{"compound": "Ca₂IrAuN (calcium iridium gold nitride)", "space_group": "P4/mmm", "method": "DFT-r2SCAN", "incompressibility [GPa]": 93}
{"compound": "Li₆Hf₂ZrN₆ (lithium hafnium zirconium nitride)", "space_group": "P-31m", "method": "DFT-r2SCAN", "formation energy from the elements [eV/atom]": -1.34}
{"compound": "Ba₃BiO (barium bismuth oxide)", "space_group": "Pm-3m", "method": "r2SCAN+rVV10", "dNN(Ba–O) [Å]": 2.71, "dNN(Ba–Bi) [Å]": 3.83}
{"compound": "BiFe₂GaO₆ (bismuth iron gallium oxide)", "space_group": "C2/c", "method": "DFT-HSE06", "theoretical direct gap Eg^dir [eV]": 3.52, "theoretical band-gap energy (incl. SOC) [eV]": 3.13}
{"compound": "CdCoCl₄ (cadmium cobalt chloride)", "space_group": "C2/m", "method": "r2SCAN+U+rVV10", "mh* along b [m₀]": 0.91, "hole mass 10° off [10−1] [m₀]": 12, "valence-band hole effective mass at an angle of 30° to the reciprocal axis c* [m₀]": 19}
{"compound": "Ca-Ag-Ga compound Ca₃Ag₃Ga₈", "space_group": "Immm", "method": "DFT-r2SCAN", "theoretical band gap [eV]": 0.00}
{"compound": "Fe-Ir-Zn compound FeIr₂Zn", "space_group": "P4/mmm", "method": "DFT-r2SCAN", "μ_Fe [μB]": 3.42, "μ_Ir [μB]": 0.54}
{"compound": "LiScSi₂O₆", "space_group": "C2/c", "method": "DFT-r2SCAN", "⟨V_Bader⟩(Li) [Å³]": 3.5, "⟨V_Bader⟩(Sc) [Å³]": 8.3, "⟨V_Bader⟩(Si) [Å³]": 2.7, "⟨V_Bader⟩(O) [Å³]": 15.5}